First-principles data

wurtzite GaN, complex of N-site F and a Ga vacancy, charge 0, spin 1/2, about C1 symmetry, nucleus: Ga with 4 N at 1.92 to 1.96 Å, 1.92 Å from the atom with the most spin by HSE06 => CQ(⁶⁹Ga) 14.1 MHz, quadrupole asymmetry parameter 0.20, atomic spin population (Voronoi partitioning) -0.005 electrons, s contribution to the site's PAW-sphere spin magnetisation -0.006 electrons, p contribution to the site's PAW-sphere spin magnetisation -0.012 electrons, d-projected spin magnetization within the atom's PAW sphere 0.009 electrons